Simulation summary

Measurements on Li2O (Fm-3m) at ambient pressure find a band gap of 8.0 eV (single crystal). Within DD-RSH-CAM, anticotunnite Li2O (external pressure of 8 GPa) is found to have a calculated band gap of 10.42 eV. Pd2PtB2 [C2] was studied in HSE06, where its N(E) within ~0.2 eV of EF equals 0.106 states/eV per atom. Within vdW-DF-C09, Nb2MoSe2Te4 [P3m1] (remark: doubtful: it includes the strain energy of another functional's geometry) is found to have a formation energy from the elements of -0.45 eV per atom. SiGe3 [Imm2] was studied in GFN1-xTB (tight binding), where its volume equals 23.7 Å3/atom. MgCd2HgS4 [I-42m] (-0.8% [100] uniaxial strain) was studied in PBE0-1/3, where its onset energy of strong light absorption (abs. coeff. 10/μm) equals 3.943 eV, its 589 nm reflectivity equals 14.20 %, its refractive index at a wavelength of 589 nm equals 2.210, its imaginary part of the refractive index at 589 nm equals 0.000, its refractive index at a wavelength of 193 nm equals 2.371 and its imaginary part of the refractive index at 193 nm equals 0.672. LaSc2O4 [Cmcm] was studied in HSE06, where its volume equals 12.6 Å3/atom. Within PBEsol, Am2O2BrCl [P4mm] (+3% (100) biaxial strain, out-of-plane dimension fixed) (remark: doubtful) is found to have a N(E) within ~0.2 eV of EF of 1.631 states/eV per atom and a spin polarisation near the Fermi level of 100 %. Within PET-OMat-S (machine-learned potential), HfPd [P4/nmm] (ε_biax = +1.5% in the (110) plane) is found to have an E_strain of 5.914 meV atom⁻¹ and an average in-plane stress (tensile positive) of 3.324 GPa. Mo2Re2S3Te5 [P3m1] (external pressure of 1 GPa) was studied in HSE03, where its calculated band gap equals 0.00 eV. C4H4N8 [P21/c] (at 0.5 GPa) was studied in HSE06+D3, where its calculated direct band gap equals 3.626 eV. HgI [I4/mmm] (-1% biaxial strain in the (001) plane) was studied in G0W0+BSE, where its BSE refractive index at 589 nm equals 3.220. Within PBEsol, Na4Ga3Ge [Pmm2] is found to have a lattice parameter a of 4.277 Å, a b-axis length of 4.530 Å, a cell parameter along the c axis of 10.66 Å, a crystallographic density Dx of 3.005 g/cm^3 and a ⟨dNN⟩ of 2.789 Å. Within HSE06, Sc6Zr3SO2 [C2/m] (+4.5% [001]/[010] shear strain) is found to have a N(E) within ~0.4 eV of EF of 0.605 states/eV per atom, an E_strain of 6.041 meV atom⁻¹ and a τ of 2.292 GPa. FeCoSi [P63/mmc] was studied in PBEsol, where its formation energy from the elements equals -0.44 eV per atom. Within PET-MAD-S 1.6 (machine-learned potential), In6AlP2Sb5 [R3m] is found to have a formation energy from the elements of -0.24 eV per atom. Within MS0, Zr3VMoC5 [Cm] (remark: doubtful: it includes the strain energy of another functional's geometry) is found to have a formation energy from the elements of -0.48 eV per atom.